According to r²SCAN+rVV10, Li2Pb2S3 (P-3m1) has a K0 of 52 GPa.